First-principles data

PBE0-D3(BJ) run on gas-phase reaction IrCl(cod) → Ir(cod) + Cl, cod: 1,5-cyclooctadiene finished: d(Ir-Cl) to the leaving ligand in the reactant = 2.269 Å, Σ(Wiberg-Mayer bond orders) to the leaving ligand = 0.57, inverse compliance constant of the breaking bond = 218 N/m, Bader charge of the leaving ligand in the reactant = -0.57 e, unrelaxed electronic dissociation energy = 480 kJ/mol